Computed values

When Ta2VPt3 (space group Pmma) is calculated with r²SCAN, the calculated Eg (with SOC) is 0.00 eV.

We ran r²SCAN on Au4In3Sn (space group Pmm2) and found that its calculated Eg (with SOC) is 0.00 eV.

When BaPtZnSn2 (space group P4/nmm) is calculated with r²SCAN, the calculated Eg (with SOC) is 0.00 eV.

We ran r2SCAN+rVV10 on LaCeCu2Bi2Sb2 (space group P4mm) and found that its calculated Eg (with SOC) is 0.00 eV.

We ran HSE on Hf2TiNi2Pd2P4 (space group Pm) and found that its calculated Eg (with SOC) is 0.00 eV.

We ran r²SCAN on Y2Pd3AuSn4 (space group P-4m2) and found that its calculated Eg (with SOC) is 0.00 eV.

When La2Pd3CuSn4 (space group P-4m2) is calculated with r²SCAN, the calculated Eg (with SOC) is 0.00 eV.

We ran r²SCAN on Sr2InIrO6 (space group Fm-3m) and found that its calculated Eg (with SOC) is 0.00 eV.

When YWN2 (space group Pnma) is calculated with HSE, the calculated Eg (with SOC) is 0.00 eV.

We ran r²SCAN on YSn (space group Pnma) and found that its calculated Eg (with SOC) is 0.00 eV.

When Hf5PtZn4 (space group P4/mmm) is calculated with r²SCAN, the calculated Eg (with SOC) is 0.00 eV.

When BiP (space group C2/m) is calculated with HSE, the calculated Eg (with SOC) is 0.00 eV.

We ran r²SCAN on Zr6RuPt (space group I4/mmm) and found that its calculated Eg (with SOC) is 0.00 eV.

When Ti2Ni2PdPtAl2 (space group P-4m2) is calculated with r²SCAN, the calculated Eg (with SOC) is 0.00 eV.

When ScHf2TaC4 (space group P2/m) is calculated with HSE, the calculated Eg (with SOC) is 0.00 eV.

When CaPt6B3 (space group Cm) is calculated with r²SCAN, the calculated Eg (with SOC) is 0.00 eV.